Relaxed structures from a DFT study of Mn on Al's site in AlAs (F-43m)

They can include metastable forms and reference structures, such as a clean host or a free molecule. Learned potentials proposed many of the starting structures, and made any amorphous part.

A periodic cell (Al127As128Mn, charge -1, net moment 5 μB), relaxed in DD-r2SCAN (12.1% exact exchange):
256
Lattice="-11.335 11.335 11.335 11.335 -11.335 11.335 11.335 11.335 -11.335" pbc="T T T"
Al 11.362 8.501 -8.5
Al 8.5 11.362 -8.5
As 7.087 7.087 -7.087
As 12.752 7.068 -7.068
As 9.919 9.919 -7.094
As 7.067 12.752 -7.068
Al 5.671 5.671 -5.671
Al 11.337 5.66 -5.659
Al 8.508 8.508 -5.676
Al 5.659 11.338 -5.659
As 7.087 4.253 -4.253
As 4.253 7.088 -4.253
As 9.918 7.085 -4.252
As 7.085 9.918 -4.252
As 12.752 4.243 -4.243
As 4.243 12.752 -4.243
Al 5.666 2.837 -2.837
Al 11.334 2.829 -2.829
Al 17.011 2.826 -2.826
Al 2.837 5.666 -2.837
Al 8.503 5.67 -2.835
Al 14.17 5.665 -2.831
Al 5.67 8.503 -2.835
Al 11.336 8.502 -2.838
Al 2.829 11.335 -2.829
Al 8.502 11.337 -2.838
Al 5.664 14.171 -2.831
Al 2.826 17.011 -2.826
As 1.456 1.456 -1.456
As 7.079 1.417 -1.416
As 12.753 1.415 -1.414
As 18.429 1.416 -1.415
As 15.587 4.25 -1.416
As 4.266 4.267 -1.417
As 9.917 4.25 -1.416
As 1.416 7.08 -1.416
As 7.091 7.092 -1.417
As 12.751 7.085 -1.417
As 4.25 9.917 -1.416
As 9.92 9.92 -1.419
As 1.414 12.754 -1.414
As 7.084 12.751 -1.417
As 4.249 15.587 -1.416
As 1.415 18.429 -1.415
Mn -0.001 0 0
Al 5.654 0 0
Al 11.334 0 0
Al 17.015 0 0
Al 2.834 2.834 -0.027
Al 8.496 2.833 -0.001
Al 14.172 2.833 0.002
Al -0.001 5.655 0
Al 5.675 5.675 -0.002
Al 11.334 5.667 0
Al 2.832 8.497 -0.001
Al 8.505 8.505 0
Al -0.001 11.335 0
Al 5.667 11.335 0
Al 2.832 14.173 0.002
Al -0.001 17.015 0
As 7.079 -1.417 1.417
As 12.753 -1.415 1.415
As 18.429 -1.416 1.416
As 4.24 1.416 1.416
As 9.915 1.415 1.415
As 15.589 1.417 1.417
As 1.415 4.241 1.416
As 7.082 4.25 1.417
As 12.752 4.25 1.417
As -1.417 7.08 1.417
As 4.249 7.083 1.417
As 9.918 7.085 1.418
As 1.414 9.916 1.415
As 7.084 9.919 1.418
As -1.415 12.754 1.415
As 4.25 12.753 1.417
As 1.416 15.59 1.417
As -1.416 18.429 1.416
As 1.456 -1.456 1.457
As -1.457 1.456 1.457
Al 5.666 -2.837 2.838
Al 11.334 -2.829 2.83
Al 17.011 -2.827 2.827
Al 2.834 -0.027 2.835
Al 8.496 -0.002 2.833
Al 14.172 0.002 2.833
Al -0.028 2.834 2.835
Al 5.658 2.826 2.827
Al 11.334 2.829 2.83
Al 17.003 2.837 2.838
Al -2.838 5.666 2.838
Al 2.826 5.659 2.827
Al 8.499 5.665 2.832
Al 14.166 5.67 2.836
Al -0.002 8.497 2.833
Al 5.664 8.499 2.832
Al 11.333 8.502 2.838
Al -2.83 11.335 2.83
Al 2.829 11.335 2.83
Al 8.502 11.333 2.838
Al 0.001 14.173 2.833
Al 5.67 14.167 2.836
Al -2.827 17.011 2.827
Al 2.837 17.004 2.838
As 12.752 -4.243 4.244
As 1.415 1.416 4.241
As 4.247 4.248 4.248
As 9.917 4.243 4.244
As 7.081 7.082 4.248
As 4.243 9.918 4.244
As -4.244 12.752 4.244
As 7.087 -4.253 4.254
As 4.266 -1.418 4.267
As 9.917 -1.416 4.251
As 15.587 -1.417 4.25
As 7.082 1.417 4.25
As 12.752 1.416 4.251
As -1.418 4.267 4.267
As 15.582 4.253 4.254
As -4.254 7.088 4.254
As 1.416 7.083 4.25
As 12.751 7.085 4.253
As -1.417 9.917 4.251
As 9.918 9.918 4.255
As 1.416 12.753 4.251
As 7.085 12.752 4.253
As -1.417 15.587 4.25
As 4.253 15.582 4.254
Al 5.671 -5.671 5.672
Al 11.337 -5.66 5.66
Al 2.837 -2.837 5.667
Al 8.503 -2.836 5.671
Al 14.17 -2.832 5.665
Al -0.001 0 5.655
Al 5.675 -0.003 5.676
Al 11.334 0 5.668
Al -2.838 2.837 5.667
Al 2.826 2.826 5.659
Al 8.499 2.832 5.665
Al 14.166 2.836 5.671
Al -5.672 5.671 5.672
Al -0.003 5.675 5.676
Al 5.663 5.664 5.664
Al 11.332 5.66 5.66
Al -2.836 8.503 5.671
Al 2.831 8.499 5.665
Al 8.497 8.498 5.669
Al -5.66 11.338 5.66
Al -0.001 11.335 5.668
Al 5.659 11.332 5.66
Al -2.832 14.171 5.665
Al 2.835 14.167 5.671
As 7.087 -7.087 7.087
As 12.752 -7.068 7.068
As 4.253 -4.253 7.088
As 9.918 -4.252 7.086
As 1.416 -1.417 7.08
As 7.091 -1.417 7.092
As 12.751 -1.418 7.085
As -1.417 1.417 7.08
As 4.249 1.417 7.083
As 9.918 1.418 7.085
As 1.416 4.25 7.083
As 7.081 4.247 7.082
As -4.254 4.253 7.088
As 12.751 4.252 7.086
As -7.088 7.087 7.088
As -1.418 7.092 7.092
As 4.247 7.082 7.082
As 9.917 7.068 7.068
As -4.253 9.918 7.086
As 1.417 9.919 7.085
As 7.067 9.917 7.068
As -7.069 12.752 7.068
As -1.418 12.751 7.085
As 4.252 12.752 7.086
Al 11.362 -8.501 8.501
Al 8.508 -5.676 8.509
Al 5.67 -2.836 8.504
Al 11.336 -2.838 8.503
Al 2.832 -0.002 8.497
Al 8.505 0 8.506
Al -0.002 2.833 8.497
Al 5.664 2.832 8.5
Al 11.333 2.838 8.503
Al -2.836 5.67 8.504
Al 2.831 5.665 8.5
Al 8.497 5.669 8.498
Al -5.677 8.508 8.509
Al -0.001 8.506 8.506
Al 5.668 8.497 8.498
Al 11.307 8.501 8.501
Al -2.839 11.337 8.503
Al 2.837 11.333 8.503
Al 8.5 11.308 8.501
Al -8.501 11.362 8.501
As 9.919 -7.094 9.92
As 7.085 -4.252 9.919
As 4.25 -1.416 9.918
As 9.92 -1.419 9.921
As 1.414 1.415 9.916
As 7.084 1.418 9.919
As 4.243 4.243 9.918
As -1.417 4.25 9.918
As 9.918 4.255 9.919
As -4.253 7.085 9.919
As 1.417 7.085 9.919
As 7.067 7.068 9.918
As -7.095 9.919 9.92
As -1.42 9.92 9.921
As 4.254 9.918 9.919
As 9.878 9.879 9.879
Al 5.659 -5.66 11.338
Al 2.829 -2.829 11.335
Al 8.502 -2.838 11.337
Al -0.001 0 11.335
Al 5.667 0 11.335
Al -2.83 2.829 11.335
Al 2.829 2.829 11.335
Al 8.502 2.838 11.334
Al -5.66 5.66 11.338
Al -0.001 5.667 11.335
Al 5.659 5.66 11.333
Al -2.839 8.502 11.337
Al 2.837 8.502 11.334
Al 8.5 8.501 11.308
Al 8.5 -8.501 11.363
Al -8.501 8.501 11.363
As 7.067 -7.068 12.753
As 4.243 -4.243 12.753
As 1.414 -1.415 12.754
As 7.084 -1.418 12.752
As -1.415 1.415 12.754
As 4.25 1.416 12.753
As -4.244 4.243 12.753
As 1.416 4.25 12.753
As 7.085 4.252 12.752
As -7.069 7.068 12.753
As -1.418 7.085 12.752
As 4.252 7.085 12.752
Al 5.664 -2.832 14.171
Al 2.832 0.002 14.173
Al 0.001 2.833 14.173
Al 5.67 2.836 14.167
Al -2.832 5.665 14.171
Al 2.835 5.67 14.167
As 4.249 -1.417 15.588
As 1.416 1.417 15.59
As -1.417 4.25 15.588
As 4.253 4.253 15.583
Al 2.826 -2.827 17.012
Al -0.001 0 17.016
Al -2.827 2.826 17.012
Al 2.837 2.837 17.004
As 1.415 -1.416 18.43
As -1.416 1.416 18.43

A periodic cell (Al127As128Mn, charge +1, net moment 3 μB), relaxed in r2SCAN:
256
Lattice="-11.3574 11.3574 11.3574 11.3574 -11.3574 11.3574 11.3574 11.3574 -11.3574" pbc="T T T"
Al 11.342 8.542 -8.542
As 12.778 7.119 -7.119
As 9.931 9.946 -7.105
Al 5.676 5.676 -5.676
Al 11.351 5.692 -5.692
Al 8.512 8.519 -5.68
Al 8.517 14.19 -5.682
As 7.105 4.263 -4.262
As 12.773 4.271 -4.271
As 18.45 4.258 -4.257
As 4.257 7.095 -4.256
As 9.938 7.106 -4.264
As 7.095 9.938 -4.26
As 4.253 12.779 -4.255
As 9.937 12.774 -4.262
Al 5.694 2.84 -2.839
Al 11.355 2.847 -2.846
Al 17.012 2.848 -2.848
Al 2.839 5.676 -2.832
Al 8.521 5.683 -2.841
Al 14.188 5.687 -2.844
Al 5.677 8.517 -2.837
Al 11.356 8.523 -2.84
Al 2.837 11.356 -2.835
Al 8.516 11.357 -2.84
Al 5.68 14.195 -2.84
Al 2.845 17.038 -2.838
As 1.471 1.402 -1.401
As 7.114 1.422 -1.422
As 12.771 1.424 -1.423
As 18.422 1.423 -1.423
As 4.277 4.265 -1.423
As 9.941 4.265 -1.422
As 15.603 4.265 -1.422
As 1.42 7.096 -1.417
As 7.103 7.102 -1.421
As 12.774 7.104 -1.421
As 4.259 9.937 -1.419
As 9.937 9.94 -1.421
As 1.419 12.778 -1.417
As 7.098 12.776 -1.42
As 4.261 15.617 -1.419
As 1.425 18.462 -1.411
Mn -0.001 0 0
Al 5.705 0 0
Al 11.357 0 0
Al 17.008 0 0
Al 2.878 2.848 0.014
Al 8.528 2.844 0.001
Al 14.185 2.844 0
Al 19.836 2.848 -0.014
Al 0 5.678 0
Al 5.691 5.685 0.006
Al 11.357 5.685 0
Al 17.023 5.685 -0.006
Al 2.841 8.518 0.001
Al 8.52 8.522 0.002
Al -0.001 11.357 0
Al 5.678 11.357 0
Al 2.841 14.197 0
Al -0.001 17.037 0
As 1.471 -1.402 1.402
As 7.114 -1.422 1.422
As 12.771 -1.424 1.424
As 18.422 -1.424 1.424
As 4.292 1.424 1.423
As 9.942 1.424 1.424
As 15.6 1.422 1.422
As 21.242 1.402 1.402
As 1.425 4.252 1.411
As 7.111 4.265 1.422
As 12.772 4.265 1.423
As 18.437 4.265 1.423
As 4.261 7.098 1.42
As 9.94 7.104 1.421
As 1.419 9.936 1.418
As 7.098 9.939 1.421
As 4.259 12.778 1.419
As 9.937 12.775 1.421
As 1.42 15.619 1.417
Al 5.694 -2.84 2.84
Al 11.355 -2.847 2.847
Al 17.012 -2.849 2.849
Al 2.878 0.014 2.847
Al 8.528 0.001 2.844
Al 14.185 -0.001 2.844
Al 19.836 -0.014 2.847
Al 0.015 2.815 2.815
Al 5.701 2.848 2.848
Al 11.358 2.847 2.847
Al 17.02 2.84 2.84
Al 2.845 5.677 2.839
Al 8.526 5.687 2.845
Al 14.192 5.683 2.841
Al 0 8.517 2.835
Al 5.68 8.52 2.841
Al 11.358 8.523 2.841
Al -2.838 11.356 2.836
Al 2.837 11.359 2.836
Al 8.516 11.358 2.84
Al -0.001 14.198 2.835
Al 5.677 14.198 2.838
Al 2.839 17.039 2.832
As -1.422 4.238 4.238
As 7.105 -4.263 4.263
As 12.773 -4.271 4.271
As 18.45 -4.258 4.258
As 4.277 -1.423 4.265
As 9.941 -1.422 4.265
As 15.603 -1.422 4.265
As 1.425 1.411 4.252
As 7.111 1.422 4.265
As 12.772 1.422 4.265
As 18.436 1.423 4.265
As 4.263 4.258 4.258
As 9.94 4.271 4.271
As 15.609 4.263 4.263
As -4.258 7.095 4.257
As 1.418 7.093 4.252
As 7.1 7.101 4.263
As 12.776 7.106 4.265
As -1.418 9.936 4.254
As 4.253 9.936 4.256
As 9.937 9.941 4.262
As -4.254 12.779 4.256
As 1.417 12.778 4.254
As 7.095 12.777 4.26
As -1.42 15.622 4.252
As 4.257 15.62 4.257
Al 5.676 -5.676 5.677
Al 11.351 -5.692 5.692
Al 2.839 -2.832 5.676
Al 8.521 -2.841 5.683
Al 14.188 -2.844 5.687
Al -0.001 0 5.678
Al 5.691 0.006 5.685
Al 11.357 0 5.685
Al 17.023 -0.006 5.685
Al 2.845 2.839 5.677
Al 8.525 2.844 5.687
Al 14.192 2.841 5.683
Al -5.677 5.676 5.677
Al 0.005 5.665 5.665
Al 5.681 5.681 5.681
Al 11.363 5.692 5.692
Al -2.832 8.513 5.671
Al 2.835 8.516 5.675
Al 8.518 8.525 5.682
Al -5.666 11.351 5.673
Al -0.001 11.357 5.673
Al 5.666 11.364 5.673
Al -2.836 14.198 5.675
Al 2.831 14.202 5.671
Al 8.512 14.196 5.681
As 12.778 -7.119 7.12
As 4.257 -4.256 7.095
As 9.938 -4.264 7.106
As 1.419 -1.417 7.096
As 7.103 -1.421 7.102
As 12.774 -1.421 7.104
As 4.261 1.42 7.097
As 9.94 1.421 7.104
As -4.258 4.256 7.095
As 1.418 4.252 7.093
As 7.1 4.263 7.101
As 12.776 4.264 7.106
As -7.094 7.1 7.1
As -1.417 7.086 7.087
As 4.251 7.095 7.095
As 9.936 7.12 7.12
As -4.246 9.936 7.093
As 1.415 9.935 7.093
As 7.079 9.934 7.093
As -7.08 12.781 7.093
As -1.416 12.78 7.093
As 4.245 12.779 7.093
As 9.932 12.769 7.106
Al 11.342 -8.542 8.543
Al 8.512 -5.68 8.519
Al 5.677 -2.837 8.517
Al 11.356 -2.841 8.523
Al 2.841 0.001 8.518
Al 8.52 0.002 8.522
Al 0 2.835 8.517
Al 5.68 2.841 8.52
Al 11.358 2.841 8.523
Al -2.832 5.671 8.513
Al 2.835 5.675 8.516
Al 8.517 5.682 8.526
Al -5.656 8.509 8.509
Al 0.001 8.511 8.511
Al 5.662 8.518 8.518
Al 11.372 8.542 8.543
Al -8.48 11.344 8.511
Al -2.829 11.357 8.514
Al 2.828 11.358 8.514
Al 8.479 11.372 8.511
As 9.932 -7.105 9.946
As 7.095 -4.26 9.938
As 4.259 -1.419 9.937
As 9.937 -1.421 9.94
As 1.419 1.417 9.937
As 7.097 1.42 9.939
As -1.418 4.253 9.937
As 4.253 4.255 9.936
As 9.937 4.262 9.941
As -4.246 7.092 9.936
As 1.415 7.092 9.935
As 7.079 7.092 9.934
As -7.066 9.934 9.934
As -1.415 9.934 9.934
As 4.243 9.935 9.936
As 9.884 9.955 9.956
Al -8.479 8.51 11.344
Al 2.837 -2.835 11.356
Al 8.516 -2.84 11.357
Al -0.001 0 11.358
Al 5.678 0 11.358
Al -2.838 2.835 11.356
Al 2.836 2.835 11.359
Al 8.515 2.84 11.358
Al -5.666 5.672 11.351
Al -0.001 5.673 11.358
Al 5.665 5.672 11.364
Al -2.829 8.513 11.357
Al 2.828 8.513 11.358
Al 8.478 8.51 11.372
As 4.253 -4.255 12.779
As 9.937 -4.262 12.774
As 1.419 -1.417 12.779
As 7.097 -1.42 12.777
As 4.259 1.419 12.778
As 9.937 1.421 12.775
As -4.254 4.255 12.779
As 1.417 4.253 12.779
As 7.095 4.26 12.777
As -7.08 7.092 12.781
As -1.416 7.092 12.78
As 4.245 7.092 12.779
As 9.931 7.105 12.769
Al 8.517 -5.682 14.19
Al 5.68 -2.841 14.195
Al 2.841 -0.001 14.198
Al -0.001 2.835 14.198
Al 5.676 2.837 14.198
Al -2.836 5.675 14.199
Al 2.831 5.671 14.202
Al 8.511 5.68 14.196
As 4.261 -1.42 15.618
As 1.42 1.417 15.62
As -1.42 4.252 15.622
As 4.257 4.256 15.62
Al 2.845 -2.839 17.038
Al 0 0 17.038
Al 2.839 2.832 17.039
As 1.425 -1.411 18.463

A periodic cell (Al127As128Mn, net moment 4 μB), relaxed in r2SCAN:
256
Lattice="-11.3574 11.3574 11.3574 11.3574 -11.3574 11.3574 11.3574 11.3574 -11.3574" pbc="T T T"
As 9.895 12.74 -9.896
Al 11.361 8.551 -8.516
Al 8.479 11.359 -8.479
As 7.096 7.103 -7.096
As 12.777 7.111 -7.097
As 9.928 9.943 -7.084
As 7.068 12.781 -7.068
Al 5.679 5.679 -5.679
Al 11.356 5.687 -5.68
Al 8.513 8.519 -5.67
Al 5.658 11.355 -5.658
Al 8.512 14.195 -5.671
As 7.103 4.261 -4.262
As 12.775 4.264 -4.262
As 4.255 7.092 -4.255
As 9.937 7.1 -4.255
As 7.09 9.936 -4.25
As 9.934 12.777 -4.252
As 4.245 12.781 -4.245
Al 11.356 2.841 -2.842
Al 2.837 5.666 -2.837
Al 8.518 5.678 -2.838
Al 14.195 5.679 -2.838
Al 5.672 8.513 -2.834
Al 11.357 8.519 -2.836
Al 2.83 11.356 -2.83
Al 8.512 11.358 -2.835
Al 5.671 14.202 -2.834
Al 2.833 17.055 -2.833
As 4.259 4.246 -1.419
As 9.939 4.259 -1.42
As 15.612 4.257 -1.42
As 1.416 7.084 -1.417
As 7.095 7.094 -1.418
As 12.777 7.099 -1.418
As 4.252 9.934 -1.416
As 9.934 9.938 -1.417
As 1.415 12.782 -1.415
As 7.092 12.779 -1.417
As 4.252 15.628 -1.418
As 1.415 18.487 -1.415
Mn 0 0 0.001
Al 5.687 0 0
Al 11.357 0 0
Al 17.026 0 0.001
Al 2.841 2.806 -0.004
Al 8.521 2.838 0
Al 14.193 2.838 0.001
Al 19.873 2.806 0.005
Al -0.001 5.656 0
Al 5.676 5.67 0.002
Al 11.357 5.679 0
Al 17.037 5.67 -0.001
Al 2.834 8.509 0
Al 8.514 8.517 0.001
Al -0.001 11.357 0
Al 5.672 11.357 0
Al 2.834 14.206 0.001
Al 8.514 14.198 0
Al -0.001 17.059 0
As 7.104 -1.419 1.423
As 12.775 -1.42 1.423
As 18.441 -1.414 1.429
As 4.272 1.414 1.429
As 9.939 1.42 1.423
As 15.609 1.419 1.423
As 1.415 4.228 1.416
As 18.454 4.246 1.42
As 7.102 4.257 1.421
As 12.775 4.259 1.42
As -1.418 7.084 1.417
As 4.252 7.087 1.419
As 9.937 7.099 1.419
As 1.415 9.932 1.416
As 7.092 9.935 1.418
As -1.416 12.782 1.416
As 4.252 12.781 1.417
As 9.934 12.777 1.418
As 1.416 15.63 1.417
As -1.416 18.487 1.416
As 1.461 -1.384 1.462
Al 5.686 -2.838 2.845
Al 11.356 -2.841 2.843
Al 17.027 -2.838 2.844
Al 8.522 -0.001 2.845
Al 14.192 0 2.845
Al -0.005 2.806 2.841
Al 5.687 2.838 2.844
Al 11.357 2.841 2.843
Al 17.028 2.837 2.845
Al -2.838 5.666 2.838
Al 2.833 5.659 2.834
Al 8.519 5.679 2.839
Al 14.195 5.678 2.838
Al -0.001 8.509 2.835
Al 5.671 8.513 2.835
Al 11.357 8.519 2.836
Al -2.831 11.356 2.831
Al 2.83 11.358 2.831
Al 8.512 11.357 2.836
Al 0 14.206 2.835
Al 5.672 14.201 2.835
Al 2.837 17.049 2.838
Al -2.834 17.055 2.834
Al 2.877 -0.002 2.878
As 4.245 9.934 4.246
As -4.246 12.781 4.246
As 7.103 -4.261 4.263
As 12.775 -4.264 4.263
As 4.288 -1.423 4.289
As 9.939 -1.422 4.266
As 15.608 -1.421 4.267
As 1.428 1.414 4.273
As 7.106 1.421 4.267
As 12.774 1.422 4.266
As -1.42 4.246 4.26
As 4.26 4.254 4.261
As 9.939 4.264 4.263
As 15.611 4.261 4.263
As -4.256 7.092 4.256
As 1.418 7.087 4.253
As 7.095 7.096 4.255
As 12.777 7.1 4.255
As -1.417 9.934 4.253
As 9.934 9.938 4.253
As 1.416 12.781 4.253
As 7.09 12.779 4.251
As -1.419 15.628 4.253
As 4.255 15.623 4.256
Al 5.679 -5.679 5.68
Al 2.844 -2.838 5.686
Al 8.522 -2.845 5.686
Al 14.191 -2.844 5.685
Al -0.001 0 5.688
Al 5.698 0.002 5.699
Al 11.357 0 5.686
Al 2.843 2.838 5.687
Al 8.522 2.844 5.685
Al 14.191 2.845 5.686
Al -5.68 5.679 5.68
Al 0.001 5.67 5.677
Al 5.678 5.678 5.679
Al 11.358 5.687 5.681
Al -2.835 8.513 5.673
Al 2.834 8.513 5.672
Al 8.513 8.52 5.672
Al -5.659 11.355 5.659
Al -0.001 11.357 5.673
Al 5.658 11.36 5.659
Al -2.835 14.202 5.672
Al 2.834 14.201 5.673
Al 8.513 14.195 5.671
As 4.262 -4.261 7.104
As 9.938 -4.271 7.105
As 1.422 -1.419 7.105
As 7.111 -1.424 7.112
As 12.773 -1.424 7.105
As 4.266 1.421 7.107
As 9.94 1.423 7.105
As -4.263 4.261 7.104
As 1.42 4.257 7.103
As 7.101 4.266 7.102
As 12.775 4.271 7.105
As -7.097 7.103 7.097
As -1.419 7.094 7.096
As 4.254 7.096 7.096
As 9.937 7.111 7.099
As -4.251 9.936 7.091
As 1.417 9.935 7.092
As 7.068 9.934 7.069
As -7.069 12.781 7.069
As -1.418 12.779 7.092
As 4.25 12.779 7.091
As 9.929 12.771 7.085
As 7.096 15.611 7.097
Al 8.523 -5.698 8.524
Al 5.685 -2.845 8.523
Al 11.357 -2.848 8.523
Al 2.844 -0.001 8.523
Al 8.526 0.001 8.527
Al -0.001 2.838 8.522
Al 5.684 2.844 8.523
Al 11.356 2.848 8.523
Al -2.839 5.678 8.519
Al 2.838 5.679 8.52
Al 8.52 5.691 8.521
Al -5.671 8.519 8.514
Al 0 8.516 8.515
Al 5.671 8.52 8.514
Al 11.353 8.551 8.517
Al -8.48 11.36 8.48
Al -2.836 11.358 8.513
Al 2.835 11.357 8.513
Al 8.479 11.356 8.481
Al -5.672 14.195 8.513
Al 5.67 14.196 8.514
As 9.941 -7.13 9.942
As 7.104 -4.271 9.939
As 4.265 -1.422 9.94
As 9.941 -1.425 9.942
As 1.422 1.419 9.94
As 7.104 1.423 9.941
As -1.42 4.259 9.94
As 4.261 4.264 9.94
As 9.94 4.273 9.941
As -4.255 7.1 9.938
As 1.418 7.099 9.938
As 7.097 7.111 9.938
As -7.085 9.943 9.929
As -1.418 9.938 9.935
As 4.252 9.938 9.935
As 9.896 9.974 9.897
As -9.897 12.74 9.897
As -4.253 12.777 9.935
As 1.417 12.777 9.935
As 7.084 12.772 9.93
Al 2.842 -2.841 11.357
Al 8.522 -2.848 11.358
Al -0.001 0 11.358
Al 5.685 0 11.358
Al 2.842 2.841 11.358
Al 8.522 2.848 11.358
Al -5.681 5.687 11.357
Al 0 5.679 11.358
Al 5.68 5.687 11.359
Al -2.836 8.519 11.358
Al 2.835 8.519 11.358
Al -8.516 8.551 11.362
Al 8.515 8.551 11.354
As 4.261 -4.264 12.776
As 1.422 -1.42 12.776
As 7.104 -1.424 12.774
As 4.265 1.422 12.775
As -4.263 4.264 12.776
As 1.419 4.259 12.776
As 7.104 4.27 12.776
As -7.098 7.111 12.778
As -1.419 7.099 12.778
As 4.254 7.1 12.778
Al 5.684 -2.844 14.192
Al 2.844 0 14.193
Al 0 2.838 14.194
Al 5.685 2.845 14.192
Al -2.839 5.679 14.196
Al 2.837 5.678 14.196
As 4.266 -1.421 15.609
As 1.422 1.419 15.611
As -1.421 4.257 15.613
As 4.262 4.261 15.612
Al 2.843 -2.838 17.028
Al 0 0 17.028
Al 2.844 2.837 17.029
Al -0.002 5.67 17.038
As 1.428 -1.414 18.442
As 1.419 4.246 18.456
Al 0.004 2.806 19.874
